DFT results

With rev-vdW-DF2, we obtain for CdSn2Se2Te in C2/c (ordering with C2 symmetry, 56% of pairs unlike) a D(E) averaged from about 0.4 eV below to about 0.4 eV above EF of 0.102 states/eV per atom, a polycrystalline shear modulus in the Voigt-Reuss-Hill approximation of 22.13 GPa, an E_VRH of 56.31 GPa, a maximum phonon frequency at Γ (simulation cell) of 147.5 1/cm, an energy relative to the Imm2 ordering of -5.973 meV atom⁻¹ and a Poisson's ratio (Hill) of 0.272.

With DFT (LDA), we obtain for V2Co3Cu3 in C2/m (-1.5% axial strain in the [001] direction) a D(E) averaged from about 0.2 eV below to about 0.2 eV above EF of 0.636 states/eV per atom.

With DFT (LDA), we obtain for B2 AuTi in Pm-3m a magnetization M of 0.14 μB/atom.

Calculations on Ni5Cu3Al4 in P3m1 (at 20 gigapascals) with DFT-PBE yield a D(E) averaged from about 0.4 eV below to about 0.4 eV above EF of 0.444 states/eV per atom.

With DFT-PBEsol, we obtain for TiRuNi2Si8 in Cmmm a heat of formation of -0.39 eV per atom.

Calculations on Al2Mn in Fm-3m with PET-OMat-S (machine-learned potential) yield a mean atomic volume of 17.2 Å³ per atom.

Calculations on RuNiAl2 in P4/mmm (+2% (110) biaxial strain) with DFT-PBEsol yield a lattice parameter along the a axis of 2.983 angstrom, a cell parameter along the c axis of 5.786 angstrom, a crystal density of 6.895 g/cm^3, a ⟨dNN⟩ of 2.530 angstrom, a minimum first-shell coordination distance d_min of Al of 2.530 angstrom and a maximum first-shell bond length around aluminum of 2.983 angstrom.

Calculations on Zn2SnSiO6 in R3 (+2.4% biaxial strain in the (0001) plane, other dimensions held) with mBJ yield a calculated Eg^dir of 4.022 eV.